Calculated properties

Crystal & Symmetry & Method & Result \\
\hline
Ca2Pt4Al3Si & P-4m2 & r2SCAN & perceptual lightness L* 83; a* (CIELAB colour) 2; CIELAB yellow-blue coordinate b* 8; C* value in CIELAB color space 8 \\
Y-Pt-Ag compound Y$_4$PtAg$_3$ & P4/mmm & r2SCAN & ρλ figure of merit along the worst transport axis 14.2 ×10⁻¹⁶ Ω m² \\
Er2Au & Pnma & r2SCAN & formation energy per atom -0.8 eV atom⁻¹ \\
Ti-Fe-Ni compound Ti$_4$Fe$_3$Ni & Pmmm & r2SCAN & magnetic moment 0.2 Bohr magnetons per atom \\
calcium manganese nitride Ca$_3$MnN$_3$ & Cmcm & r2SCAN & density-of-states mass of conduction electrons 1.9 mₑ; conduction-band effective DOS at 300 K 6.6e+19 cm^-3; spacing of the two lowest conduction bands in the spin channel of the CBM 0.39 eV; m$_h$* 1.6 mₑ; hole DOS effective mass 3.0 mₑ; N$_V$ (300 K) 1.3e+20 cm^-3 \\
silver zirconium sulfide AgZr$_4$S$_8$ & F-43m & r2SCAN & avg. Bader vol. (Ag) 21.6 Å³; avg. Bader vol. (Zr) 12.7 Å³; avg. Bader vol. (S) 28.5 Å³ \\
NbSiO4 & I41/amd & r2SCAN & V$_{zz}$(Nb) 16.2 ×10²¹ V/m²; asymmetry parameter of the electric field gradient at Nb 0.00; magnitude of the Nb quadrupole coupling constant 125 MHz; highest nuclear quadrupole resonance frequency of niobium 20.8 MHz; V$_{zz}$(Si) -2.60 ×10²¹ V/m²; asymmetry parameter of the electric field gradient at Si 0.00 \\
NiGeF$_4$ & Pmn2$_1$ & r2SCAN+U shifted to the HSE06 gap & refractive index at 589 nm for light polarized along a 1.62; n (E ∥ b, λ = 589 nm) 1.61; c-axis refractive index at 589 nm 1.61 \\
scandium hafnium tin carbide ScHfSnC & P-3m1 & r2SCAN & centroid of the occupied Sn 5p PDOS (E$_F$ = 0) -2.94 eV; C 2p PDOS per atom integrated over occupied states 3.4; centroid of the occupied C 2p PDOS (E$_F$ = 0) -3.03 eV \\
CaCoGa6 & P4/mmm & r2SCAN & ρλ figure of merit along the worst transport axis 19.1 ×10⁻¹⁶ Ω m² \\
Sc2HfTe4 & C2/m & r2SCAN+rVV10 & bulk modulus K 57 GPa \\
Co2NiGa & Cmcm & r2SCAN & avg. Bader vol. (Co) 11.1 Å³; avg. Bader vol. (Ni) 11.6 Å³; avg. Bader vol. (Ga) 11.6 Å³ \\
Mg-In-Ga compound Mg$_3$InGa$_4$ & Pmma & r2SCAN & 400–700 nm absorption cross section per volume of a sphere in water in the small-particle limit 5.1 μm²/μm³; 700–1350 nm absorption cross section per volume of a sphere in water in the small-particle limit 1.1 μm²/μm³ \\
C$_{16}$H$_{15}$Br$_3$S$_2$ & P-1 & HSE06 & calculated E$_g$ 3.4 eV \\
Ba$_2$(CN$_2$)Br$_2$ & C2/m & r2SCAN+rVV10 shifted to the HSE06 gap & long-wavelength refractive index 1.82; high-frequency dielectric constant 3.32; refractive index n (λ = 589 nm) 1.86; zero-frequency electronic birefringence Δn(0) 0.220; optical anisotropy Δn (589 nm) 0.243; Abbe number V$_d$ 33 \\
Ti-Pd-Cu compound TiPdCu & Pnma & r2SCAN & interband ε$_2$ at 3 eV 18; interband ε$_2$ at 5 eV 9.4 \\
GeB$_4$O$_7$ & Pmn2$_1$ & HSE06 & calculated smallest direct band-gap energy E$_g$,dir 6.26 eV; calculated SOC-corrected band gap 5.60 eV \\
Na$_2$YSbTe$_4$ & P2/m & r2SCAN+rVV10 & avg. Bader charge (Na) 0.85 e; avg. Bader charge (Y) 1.87 e; avg. Bader charge (Sb) 0.75 e; avg. Bader charge (Te) -1.08 e \\
Sc4N2S3 & C2/m & r2SCAN + SOC & band gap E$_g$ including spin-orbit coupling (r2SCAN) 1.72 eV \\
C$_{32}$H$_{28}$Ag$_2$F$_2$N$_2$O$_4$ & P-1 & r2SCAN+rVV10 & closest C–H contact distance 1.08 angstrom; closest C–O contact distance 1.26 angstrom; closest C–N contact distance 1.27 angstrom; closest C–F contact distance 1.35 angstrom; first-neighbor distance r(C–C) 1.38 angstrom; closest Ag–O contact distance 2.19 angstrom \\
yttrium aluminum germanide Y$_5$Al$_2$Ge & I4/mcm & r2SCAN & magnitude of the Ge quadrupole coupling constant 5.01 MHz; highest nuclear quadrupole resonance frequency of germanium 0.835 MHz \\
barium protactinium scandium arsenide Ba$_2$PaScAs$_4$ & P2/m & r2SCAN+rVV10 & closest Pa–As contact distance 2.83 angstrom; closest Sc–As contact distance 2.83 angstrom; closest Ba–As contact distance 3.29 angstrom \\
Zr3VRu4 & P4/mmm & r2SCAN & magnetic moment 0.0 Bohr magnetons per atom \\
Na4UPu3Se8 & R-3m & r2SCAN+rVV10 & avg. Bader charge (Na) 0.86 e; avg. Bader charge (U) 1.88 e; avg. Bader charge (Pu) 1.70 e; avg. Bader charge (Se) -1.30 e \\